Computed values

Formula	Space group	Case	Theory	Result
Nb2N (diniobium nitride)	P-31m	vacancy-assisted manganese migration, substituting for Nb, as a complex with a vacant Nb site	r²SCAN	manganese Bader net charge in the minimum-energy state 0.62 e; local magnetic moment on Mn in the most stable configuration 3.39 Bohr magnetons; relaxation volume in the lowest-energy state -6.8 Å^3; closest Mn-N contact in the lowest-energy structure 2.10 Å
Mo3Al	Pm-3n	substitutional manganese impurity at the molybdenum site (Mn_Mo)	r²SCAN	net Bader charge of manganese 0.04 e; Mn site moment, m(Mn) 2.82 Bohr magnetons; defect relaxation volume -1.8 Å^3; closest Mn-Mo contact 2.48 Å; closest Mn-Al contact 2.73 Å
VN (vanadium mononitride)	P-6m2	Mn_i migration	r²SCAN	manganese Bader net charge in the minimum-energy state 0.20 e; local magnetic moment on Mn in the most stable configuration 0 Bohr magnetons; relaxation volume in the lowest-energy state 16.1 Å^3; closest Mn-N contact in the lowest-energy structure 1.67 Å; closest Mn-V contact in the lowest-energy structure 2.13 Å
Pd2Si (palladium silicide)	P-62m	substitutional manganese impurity at the palladium site (Mn_Pd), lowest-energy inequivalent site	r²SCAN	net Bader charge of manganese 0.95 e; Mn site moment, m(Mn) 4.05 Bohr magnetons; defect relaxation volume 1.6 Å^3; closest Mn-Si contact 2.71 Å; closest Mn-Pd contact 2.75 Å
IrAl	Pm-3m	vacancy-assisted manganese migration, substituting for Ir, as a complex with a vacant Ir site	r²SCAN	manganese Bader net charge in the minimum-energy state -1.05 e; local magnetic moment on Mn in the most stable configuration 0 Bohr magnetons; relaxation volume in the lowest-energy state -8.8 Å^3; closest Mn-Al contact in the lowest-energy structure 2.51 Å; closest Mn-Ir contact in the lowest-energy structure 3.01 Å
AuAl2 (purple gold)	Fm-3m	substitutional manganese impurity at the aluminum site (Mn_Al)	r²SCAN	net Bader charge of manganese 0.84 e; Mn site moment, m(Mn) 4.17 Bohr magnetons; defect relaxation volume 2.5 Å^3; closest Mn-Au contact 2.66 Å; closest Mn-Al contact 2.99 Å
RuSi	Pm-3m	Mn migration by the vacancy mechanism, on Ru's site, paired with a vacancy of Ru	r²SCAN	manganese Bader net charge in the minimum-energy state -0.13 e; local magnetic moment on Mn in the most stable configuration 0 Bohr magnetons; relaxation volume in the lowest-energy state -10.0 Å^3; closest Mn-Si contact in the lowest-energy structure 2.40 Å; closest Mn-Ru contact in the lowest-energy structure 2.90 Å
W2C (tungsten semicarbide)	P-31m	manganese interstitial defect (Mn_i)	r²SCAN	net Bader charge of manganese 0.23 e; Mn site moment, m(Mn) 2.07 Bohr magnetons; defect relaxation volume 10.9 Å^3; closest Mn-C contact 2.07 Å; closest Mn-W contact 2.44 Å